At the PBEsol+DMFT level, Fe3Co2Al3 [R3m] (at 3 GPa) shows a highest long-lived on-site d-electron moment in the paramagnetic (PM) phase of 2.252 μ_B and a maximum equal-time d-shell moment of 2.563 μ_B.